1. orthorhombic La$_3$NbO$_7$ in C222$_1$, (110) surface, O termination above O and 2 O, from the bulk band edges: DFT-r2SCAN valence band maximum below the vacuum level 6.45 eV
2. monoclinic Bi(TeO$_3$)I in P2$_1$/c, (100) surface, I termination above Te, from the bulk band edges: DFT-HSE06 valence band maximum below the vacuum level 6.81 eV
3. monoclinic Mg$_2$ZrO$_4$ in C2/m, (20$\bar{1}$) surface, O termination above Mg, from the bulk band edges: DFT-HSE06 valence band maximum below the vacuum level 6.68 eV
4. tetragonal CuIn$_2$PSe$_2$ in I$\bar{4}$m2, (116) surface, Se termination above CuIn$_2$P, from the bulk band edges: DFT-HSE06 valence band maximum below the vacuum level 5.42 eV